ωB97M-V//r2SCAN+rVV10 predicts that the reaction O-Mn(iPr-amd)* + H2S → O-Mn(SH)* + HiPr-amd (co-reactant's ligand exchange; following O-H* + Mn(iPr-amd)2 → O-Mn(iPr-amd)* + HiPr-amd; the grafted Mn is bonded to one O and one OH of the surface; iPr-amd = N,N'-diisopropylacetamidinato) on hydroxylated (101) surface of α-cristobalite SiO2, 4.9 OH nm⁻², all single silanols (1.63 nm² slab cell) (remark: not checked against measurements) has an adsorption energy of the reactant before it reacts (negative values mean binding) of -0.42 eV, an energy change on going from the separated reactants to the separated products of 0.41 eV, a reaction energy for the lowest-energy site found, between separated reactants and separated products of 0.22 eV, a ΔE_rxn from the separated reactants to the adsorbed products, prior to desorption of -1.47 eV and an energy of desorption of the gaseous product of 1.88 eV.